| formula | space group | system | functional | remark | result |
|---|---|---|---|---|---|
| BaAg₂SnTe₂SSe | P1, #1 | - | DFT-r2SCAN | - | ΔH_f -0.76 eV atom⁻¹ |
| Cu₂SnBr₆ | R-3, #148 | two-dimensional (2D) nanosheet, 2-layer slab | HISS | - | ionization potential (IP) 7.26 eV |
| Ga₂SeSTe | Cc, #9 | - | GLLB-SC | - | orientationally averaged effective hole mass (harmonic average) 0.539 m_e |
| LaAlGeO₅ | C2/c, #15 | neutral vacant lanthanum site, 32-atom cell, μ_i = μ_i(pure element) | DFT-PBEsol | - | defect formation energy 12.98 eV |
| TlCdSb | Pnma, #62 | neutral cadmium on the thallium site, 24-atom cell, μ_i = μ_i(pure element) | OFR2 | doubtful: it includes the strain energy of another functional's geometry | defect formation energy 0.67 eV |
| Cd₆MgMnS₄Se₄ | P2/m, #10 | - | DFT-PBEsol | - | ΔH_f -0.57 eV atom⁻¹ |
| V₂TiMoS₈ | Pmm2, #25 | neutral molybdenum on the vanadium site (site 1 of 2), 24-atom cell, μ_i = μ_i(pure element) | HSE06+D3(BJ) | doubtful: it includes the strain energy of another functional's geometry | defect formation energy 0.52 eV |
| KAs₂ | C2/m, #12 | strontium dopant on a potassium site, 1 in every 12 substituted | SOGGA | doubtful: it includes the strain energy of another functional's geometry | energy of substitution -0.20 eV |
| IrRh2Pt12 | I4/m | - | DFT (LDA) | doubtful: it includes the strain energy of another functional's geometry | ΔH_mix relative to RhPt₄ (I4/m) and IrPt₄ (I4/m) -1.294 meV/atom |
| uranium trialuminide (UAl₃) | Pm-3m, #221 | - | DFT (LDA) | not the ground state; doubtful | average Fermi velocity 1.961 10⁵ m/s |
| MgCd4Se5 | I-4 | (100) surface, 9.6 Å film | DFT-HSE06 | - | average distance from each atom to its closest neighbor 2.526 Å; film thickness measured between the outermost atomic centers 9.185 Å; shortest interatomic contact 2.442 Å |
| Sc8C5 | C2/m | neutral C vacancy (site 1 of 3), 26-atom cell, Sc-rich | DFT-PBEsol | - | defect formation energy -0.58 eV |
| MgBeZn₂Te₄ | P3m1, #156 | - | DFT-HSE06 | - | length of lattice vector a 4.290 Å; length of lattice vector c 14.28 Å; density 4.921 g/cm^3; average distance from each atom to its closest neighbor 2.598 Å; shortest interatomic contact 2.447 Å |
| CaY8 | I4/mmm | - | PET-MAD-S 1.6 (machine-learned potential) | - | elastic stiffness coefficient c44 23.80 GPa; ν_VRH 0.291; longitudinal wave velocity of the polycrystalline aggregate 3.622 km s⁻¹; polycrystalline shear wave velocity 1.967 km s⁻¹; Θ_D (elastic) 201.9 K |
| U₂Co₃Ge | P6₃/mmc, #194 | - | WC | - | electronic density of states near the Fermi level (within about 0.4 eV) 1.655 states/eV per atom; largest atomic spin magnetic moment 0.000 Bohr magnetons |
| gadolinium orthoniobate (GdNbO₄) | C2/c, #15 | tantalum dopant on a niobium site, 1 in every 4 substituted | BEEF-vdW | - | net spin magnetic moment per cell 28 Bohr magnetons; largest atomic spin magnetic moment 6.760 Bohr magnetons |
| TiMo₂Ga₂ | P4/mbm, #127 | (100) surface plane, film thickness 6.7 Å | DFT-HSE06 | - | electronic density of states near the Fermi level (within about 0.2 eV) 0.537 states/eV per atom |
| V3Cr5 | Im-3m | neutral V vacancy, 32-atom cell | DFT-r2SCAN | - | average outward displacement of the defect's nearest neighbors -0.062 Å; maximum displacement of a host atom from its unrelaxed position 0.063 Å |
| CaF2-type platinum dialuminide | - | bismuth dopant on a platinum site, 1 in every 16 substituted | TM | doubtful: it includes the strain energy of another functional's geometry | energy of substitution 2.84 eV |
| LuScO2 | R-3m | (11-20) surface, 5.2 Å film | DFT (LDA) | - | E_vac − E_F 3.13 eV |
| NiAgRuCu2Al5 | Cm | - | PET-OMat-S (machine-learned potential) | - | ΔH_f -0.29 eV atom⁻¹ |
| TiWSi | Pnma, #62 | - | DFT-r2SCAN | - | electronic density of states near the Fermi level (within about 0.4 eV) 0.431 states/eV per atom |
| double perovskite In₂MnNiO₆ | - | - | PBEsol+U | - | magnetization M 0.50 Bohr magnetons per atom |
| CsNaSb | I4/mmm, #139 | arsenic dopant on an antimony site, 1 in every 10 substituted | DFT-r2SCAN | - | computed maximum bandgap in the neighbourhood of the Fermi energy 0.235 eV; computed gap between the highest occupied and lowest unoccupied levels 0.235 eV |
| ZnAlAsS | R3m, #160 | (11-20) surface plane, film thickness 5.9 Å | DFT-r2SCAN | - | ionization potential (IP) 5.80 eV |
| Zr₃GaN | Cmcm, #63 | carbon dopant on a nitrogen site, 1 in every 6 substituted | DFT-PBEsol | - | electronic density of states near the Fermi level (within about 0.4 eV) 0.620 states/eV per atom |
| LaVO3 | Pnma | - | DFT-r2SCAN | not the ground state | ΔH_f -3.28 eV atom⁻¹ |
| tantalum heminitride (Ta₂N) | P-31m, #162 | bromine dopant on a nitrogen site (site 1 of 2), 1 in every 9 substituted | r2SCAN+SOC | - | electronic density of states near the Fermi level (within about 0.4 eV) 0.482 states/eV per atom |
| D022 TaPd₃ | - | gold dopant on a palladium site (site 2 of 2), 1 in every 27 substituted | DFT-PBEsol | - | electronic density of states near the Fermi level (within about 0.4 eV) 0.395 states/eV per atom |
| CuAl₃P₂Se₂ | P-4m2, #115 | sulfur dopant on a phosphorus site, 1 in every 8 substituted | N12 | doubtful: it includes the strain energy of another functional's geometry | energy of substitution 0.72 eV |
| Co₅NiPt₂ | Amm2, #38 | - | DFT-PBEsol | - | magnetization M 1.25 Bohr magnetons per atom |
| V4PdS8 | I-4m2 | neutral S vacancy (4-fold site), 26-atom cell, from the pure elements | DFT-r2SCAN | - | defect formation energy -0.37 eV |